Q: What does LAK on r²SCAN geometries give for an O atom (bonded to 1 In, 1 Ga and 1 Zn; 3.05 Å from the defect) at interstitial H (charge -1; as H on metal; nearest metals In at 1.8 Å, In at 1.9 Å, In at 2.6 Å, Zn at 3.2 Å and In at 3.6 Å) in melt-quenched amorphous InGaZnO4 (quench rate 270 K/ps) (remark: such values missed their lab check; a learned potential made the glass; usually not the lowest form at this charge)?
A: The nuclear quadrupole coupling constant C_Q of ¹⁷O is 4.29 MHz.